Formula, System, Method, Remark, Result
a-HfO2 (6.7 OH/nm²), "reaction O-H* + Hf(OiPr)4 → O-Hf(OiPr)3* + iPrOH (Hf(OiPr)4 = tetraisopropoxohafnium) at a full inhibitor layer of (dimethylamino)trimethylsilane (bound by SiMe3(NMe2) + H* → SiC3H9* + C2H7N; 2.5 per nm²), 1.19 nm² periodic slab, gas held at 10 Pa", transition-state theory on rev-vdW-DF2//r2SCAN+rVV10, "not checked against measurements; a surface atom is drawn up, over an unknown barrier; from a constrained structure, not a true saddle; one patch of a glass that a learned potential made; the top may be a constrained point on the way into the layer; with estimated vibrations", log10 of the back-reaction rate constant in s⁻¹ at 250 °C 10.8; log10 of the reactive sticking probability at 250 °C -12.2
bare Mo(110), "reaction C3H9Si* → CH3* + C2H6Si* at a full inhibitor layer of chlorotrimethylsilane (bound by SiMe3Cl → SiC3H9* + Cl*; 2.0 per nm²), 1.54 nm² cell", transition-state theory on r2SCAN+rVV10, this method missed its lab check on layers' densities and losses; the products may lie far above their lowest places; with estimated vibrations, log10 of the back-reaction rate constant in s⁻¹ at 250 °C 9.7